DFT results

* CuTiZr₂ [P4/mmm, #123]: WC cell volume per atom 18.1 Å3/atom
* BiAgOSe [P4/nmm, #129], -1.5% biaxial strain parallel to (110): SevenNet-l3i5+D3(BJ) (machine-learned potential) cell volume per atom 18.4 Å3/atom
* Al₂NiPt [I4̄m2, #119]: SevenNet-0 (machine-learned potential) (remark: without LO-TO splitting) highest-frequency Γ mode without LO–TO splitting 305 cm⁻¹
* AlGa₂P₂Sb [I4̄m2, #119], P = 1.5 GPa: DFT (r2SCAN) cell volume per atom 22.5 Å3/atom